Simulation summary

When an O atom (bonded to 2 In and 1 Ga; 2.42 Å from the defect) at interstitial H (charge -1; as H on metal; nearest metals Zn at 1.6 Å, In at 2.0 Å, In at 2.7 Å, Ga at 3.1 Å and In at 3.4 Å) in amorphous multicomponent oxide with In, Ga and Zn cations in a mole ratio of 3:1:1 is calculated with r²SCAN (remark: not checked against measurements; a learned potential made the glass; usually not the lowest form at this charge; without the cell's charged background, about 0.2 eV higher per unit of positive charge; with the core hole its sign may differ), the initial-state O 1s binding-energy shift (relative to its element's mean in the defect-free film) is -0.68 eV and the initial-state O 1s binding-energy shift (relative to the same atom without the defect) is -0.57 eV. When an O atom (neighbours Ga at 1.94 Å (which has 3 O), Zn at 2.01 Å (4 O), Ga at 2.03 Å (4 O), Ga at 2.05 Å (5 O); 2.3 Å from the defect) at an O vacancy (charge 0; the missing O was bonded to 3 Ga; nearest metals Ga at 1.5 Å, Ga at 1.6 Å, Ga at 2.1 Å, Ga at 3.6 Å and Ga at 3.7 Å) in gallium zinc oxide (amorphous, 5 Ga per 1 Zn) (broadened by 1 eV, energy scale aligned to the experimental peak of ZnO) is calculated with LAK with a full core hole on r²SCAN geometries (remark: not checked against measurements; a learned potential made the glass), the peak cross-section of the O K-edge absorption (1st of 5 peaks) is 1.29 Mb, the peak cross-section of the O K-edge absorption (2nd of 5 peaks) is 0.69 Mb, the peak cross-section of the O K-edge absorption (3rd of 5 peaks) is 0.60 Mb, the peak cross-section of the O K-edge absorption (4th of 5 peaks) is 0.65 Mb and the peak cross-section of the O K-edge absorption (5th of 5 peaks) is 0.40 Mb. When a zinc–tellurium defect pair (Zn_Si–Te_Si) in c-silicon (minimum-energy configuration at every charge state) is calculated with HSE, the lowest principal value of the elastic dipole (positive if it expands the crystal) (charge 0) is 7.5 eV, the middle principal value of the elastic dipole (positive if it expands the crystal) (charge 0) is 9.3 eV and the highest principal value of the elastic dipole (positive if it expands the crystal) (charge 0) is 9.3 eV. We ran r²SCAN+rVV10//rev-vdW-DF2 on the elementary reaction SiH3N(CH3)2* → SiH2N(CH3)2* + H* on the Si-terminated (111) surface of C54-phase TiSi2 at a preadsorbed Cl coverage of 10.3 nm⁻² (slab cell with a surface area of 1.36 nm²) (remark: the same calculation in rev-vdW-DF2 missed its lab check on clean surfaces' barriers; the surface itself rearranges; the layer rearranges into a lower form than its reference; it may split as it lands; the layer has a lower arrangement that the search missed; counts from the reactant's rearranged layer; the top may be too high, as its layer is in a higher form than the reactant's; may include a further rebuilding of the surface) and found that its activation barrier from the adsorbed reactant is 1.55 eV. We ran optB88-vdW//rev-vdW-DF2 on Al(CH3)2Cl* → Al(CH3)2* + Cl* on Al/Ni-terminated NiAl(110) with 8.5 preadsorbed CO per nm² (slab cell with a surface area of 0.94 nm²) (remark: the same calculation in rev-vdW-DF2 missed its lab check on clean surfaces' barriers; the saddle has no imaginary mode on a rigid slab; it binds differently on the clean surface) and found that its energy of the transition state less that on the clean surface, both relative to the gas is 0.53 eV. When the reaction O-H* + SiF4 → O-SiF3* + HF (first ligand exchange) on (101) face of α-cristobalite (SiO2) bearing 4.9 single silanols (≡Si–OH) per square nanometre (A_cell = 1.63 nm²) is calculated with HSE06-D3(BJ)//r²SCAN+rVV10 (remark: r2SCAN+rVV10 missed its lab check on barriers), the activation barrier (from the adsorbed state) is 0.86 eV, the transition-state energy (relative to the separated reactants) is 0.54 eV, the reverse barrier (from the adsorbed products) is 0.87 eV and the overall barrier (largest rise from any state to a later one, desorption included) is 0.86 eV. When an O atom (bonded to 3 In and 1 Ga; 2.87 Å from the defect) at an O vacancy (charge +2; the missing O was bonded to 3 In and 1 Ga; nearest metals Ga at 2.3 Å, In at 2.6 Å, In at 2.6 Å, In at 2.6 Å and Zn at 2.7 Å) in amorphous multicomponent oxide with In, Ga and Zn cations in a mole ratio of 4:1:1 is calculated with LAK on r²SCAN geometries (remark: such values missed their lab check; a learned potential made the glass; the sign means little, as η is near 1), the quadrupole coupling C_Q of ¹⁷O is -1.56 MHz. When the gas-phase ligand exchange SiH3N(CH3)2 + SiF4 → SiH2FN(CH3)2 + SiHF3 is calculated with transition-state theory with Eckart tunneling on ωB97M-V//ωB97X-D3(BJ) (remark: not checked against measurements), the log10 of the reaction probability per collision (100 °C, high-pressure limit) is -23.4, the log10 of the reaction probability per collision (200 °C, high-pressure limit) is -19.6, the log10 of the reaction probability per collision (300 °C, high-pressure limit) is -17.1 and the log10 of the reaction probability per collision (400 °C, high-pressure limit) is -15.4. We ran HSE06 ΔSCF on r²SCAN+rVV10 geometries on an S atom (bonded to 2 O, and to O of the surface) of intact adsorbed SO2 on amorphous HfO2 with 6.7 OH per nm² (coverage 0.84 per nm²) (remark: not checked against measurements; one small patch, and a learned potential made the glass) and found that its core-level S 2p3/2 binding-energy shift (relative to S bonded to 2 O in gaseous SO2) is -3.52 eV. We ran ωB97M-V/SMD//B3LYP-D4 on the second activated complex formed as water breaks the Si–O bond of SiF3-OSi(OSiH3)3 (a cluster mimicking SiO2) with the help of H3PO4 in an aqueous medium (3 further explicit waters, etchant at 1 mol/L, associative path; at this point: H transfer) and found that its Si-O Wiberg bond order (bond to the leaving group) is 0.67, its intrinsic atomic orbital charge on the central Si is 2.02 e and its intrinsic atomic orbital charge on the leaving O is -1.01 e. We ran RPBE on r²SCAN geometries on a single interstitial Re atom in a-Ta2N (starting positions at the largest voids, after relaxation, mean over sites) (remark: not checked against measurements; a learned potential made the glass) and found that its solution energy (against bulk Re) is 0.71 eV. When a germanium–boron defect pair (Ge_Si–B_C) in 4H-silicon carbide (4H polytype, charge +1, spin 1, on the hexagonal site of Si and the quasi-cubic site of C, about C1 symmetry, nucleus: Si with 3 C at 1.87 to 1.89 Å and 1 B at 1.99 Å, 1.99 Å from the atom with the most spin) is calculated with DD-PBE0 on HSE06 geometries (remark: the ground state is unsure; the isotropic part lacks core polarization), the isotropic ²⁹Si hyperfine coupling a is 4.90 MHz and the axial ²⁹Si hyperfine coupling b (A∥ = a + 2b) is -8.32 MHz. We ran ωB97M-V/SMD//B3LYP-D4 on the third transition state in the aqueous cleavage of the Zr-N bond of Zr(OH)3-NHZr(OH)3 (a cluster model of the oxidised surface of a nitride of Zr) by HF2⁻ (3 further explicit waters, etchant at 1 mol/L, a path on which the metal first binds the new group; at this point: Zr-N breaks) and found that its Zr-N Wiberg bond order (bond to the leaving group) is 0.04, its intrinsic atomic orbital charge on the central Zr is 1.81 e and its intrinsic atomic orbital charge on the leaving N is -0.96 e. When AlAs (space group F-43m) doped with Se to 1.4×10²¹ cm⁻³ (6.25% substitution of As) (periodic neutral impurities, r2SCAN lattice of the undoped host, spin-orbit coupling neglected) is calculated with TASK on r²SCAN geometries (remark: the same calculation in HSE06 missed its lab check), the optical effective mass (undoped host with as many electrons in rigid bands) is 0.421 m_e and the unscreened plasma energy (undoped host with as many electrons in rigid bands) is 2.11 eV. We ran ωB97M-V//ωB97X-D3(BJ) on gaseous Zr(OMe)3(SMe2) (name: (dimethyl sulfide)trimethoxozirconium) (remark: not checked against measurements) and found that its adiabatic ionization energy is 4.34 eV. We ran GGA-PBEsol on the band of the umbrella of CH3 bonded to C (mixed with the antisymmetric deformation of CH3 bonded to C; the higher in wavenumber of 2 such; one mode per cell) at the reacting site before the step Et* → CH2=CH2* + H* (earlier: Et is adsorbed alone) on bare Mo(110) surface (1.1 nm² per periodic cell) (remark: such values missed their lab check in r2SCAN+rVV10) and found that its harmonic wavenumber is 1559 cm-1. When a free-standing wurtzite (P6_3mc) AlN(10-10) slab with 6 cation layers (dopants in the second cation layer: 1 La for Al in a bare 3×2 cell of 92 Å²) is calculated with r²SCAN+rVV10 (remark: this method missed its lab check), the segregation energy from the film's middle (negative if favorable) is -0.849 eV per La. When a Zn atom (bonded to 4 O; 3.48 Å from the defect) at interstitial H (charge +1; as a hydroxyl; nearest metals Zn at 2.4 Å, Ga at 2.4 Å, Zn at 2.6 Å, In at 2.7 Å and Ga at 3.3 Å) in amorphous multicomponent oxide with In, Ga and Zn cations in a mole ratio of 1:1:4 is calculated with LAK on r²SCAN geometries (remark: such values missed their lab check; a learned potential made the glass; includes a lasting rearrangement of the glass), the quadrupole coupling C_Q of ⁶⁷Zn is 21.4 MHz. We ran HISS + transition-state theory with a kT/h prefactor on a Ge dangling bond (backed by three Ge) near the interface of HfO2 on Ge(001) (0.7 Å into the Ge from interface 2, the lower (001) face of Ge against HfO2, total charge 0, reaction: Ge-H + H′2 → Ge-H′ + HH′) (remark: one path at one site in one model; an end point may not be fully relaxed; more than one step, with one saddle converged; not checked against measurements) and found that its log10 of the zero-point-corrected reverse rate per second (at 125 °C) is -5.2 and its log10 of the zero-point-corrected reverse rate per second (at 400 °C) is 2.4. We ran r²SCAN on an O atom (bonded to 2 In and 1 Ga; 3.75 Å from the defect) at interstitial H (charge -1; as a hydroxyl; nearest metals In at 2.4 Å, Ga at 2.6 Å, In at 2.6 Å, In at 2.7 Å and In at 2.8 Å) in indium gallium oxide (amorphous, 3 In per 1 Ga) (remark: not checked against measurements; a learned potential made the glass; it may ionize in a larger cell; metals trap two of the electrons, and in HSE06 such forms are almost never as stable as charge +1; without the cell's charged background, about 0.2 eV higher per unit of positive charge; with the core hole its sign may differ) and found that its initial-state O 1s binding-energy shift (relative to its element's mean in the defect-free film) is 0.19 eV and its initial-state O 1s binding-energy shift (relative to the same atom without the defect) is 0.07 eV. When an In atom (bonded to 6 O; 3.30 Å from the defect) at interstitial H (charge -1; as H on metal; nearest metals Ga at 1.6 Å, In at 2.9 Å, In at 3.1 Å, Zn at 3.2 Å and In at 3.3 Å) in amorphous multicomponent oxide with In, Ga and Zn cations in a mole ratio of 10:1:1 is calculated with r²SCAN (remark: not checked against measurements; a learned potential made the glass; the structure isn't a minimum in HSE06; usually not the lowest form at this charge; without the cell's charged background, about 0.2 eV higher per unit of positive charge; with the core hole its sign may differ), the initial-state In 1s binding-energy shift (relative to its element's mean in the defect-free film) is 0.08 eV and the initial-state In 1s binding-energy shift (relative to the same atom without the defect) is 0.05 eV. When zinc substituting for lanthanum (Zn_La) in hexagonal lanthana (charge -2, spin 1/2, about Cs symmetry, nucleus: Zn with 3 O at 2.13 to 2.14 Å, part of the defect and with the most spin) is calculated with HSE (remark: this charge is never the stable one), the quadrupole coupling eQVzz/h of ⁶⁷Zn is 6.57 MHz, the field-gradient asymmetry η is 0.10, the net spin on the atom (in its Voronoi cell) is 0.477 electrons, the net s spin on the atom (in its PAW sphere) is 0.188 electrons, the net p spin on the atom (in its PAW sphere) is 0.052 electrons and the net d spin on the atom (in its PAW sphere) is -0.002 electrons. When a fluorine–fluorine defect pair (F_O–F_O) in disilicon dinitride oxide (space group Cmc2_1, No. 36) (charge -1, spin 1/2, about Cs symmetry, nucleus: O with 2 Si at 1.63 to 1.64 Å, 3.86 Å from the atom with the most spin, mean of 2 alike) is calculated with PBEsol on HSE06 geometries (remark: this charge is never the stable one), the isotropic ¹⁷O hyperfine coupling a is -5.95 MHz, the axial ¹⁷O hyperfine coupling b (A∥ = a + 2b) is -0.28 MHz, the quadrupole coupling eQVzz/h of ¹⁷O is -5.27 MHz and the net spin on the atom (in its Voronoi cell) is 0.002 electrons. We ran HISS on an interstitial H atom near the interface of Al0.5Ga0.5N strained in-plane to GaN(0001) (Al0.5Ga0.5N/GaN(000-1) (N face) interface 2, 5.1 Å into the GaN, 1 N bonded at q = +1, 3 Ga bonded at q = -1) (remark: one site in one model; its depth differs with its charge; the same calculation in HSE06 missed its lab check) and found that its transition level above valence band of GaN (+1/-1) is 3.40 eV.